Crystal	Space group	Functional	Magnetic moment [μB/atom]
Na2Ni2MnCl8	No. 12	r2SCAN+U	0.00